First-principles data

Compound; Space group; Case; Theory; Result
MoSiC₂; R3m; aluminum substituting for silicon, 1-in-7 replacement; r2SCAN; density of states within about 0.4 eV of the Fermi energy 0.385 states/eV per atom
Mn₂GaAl; Pmmm; -; PBE; net magnetic moment μ 1.2 μ_B/atom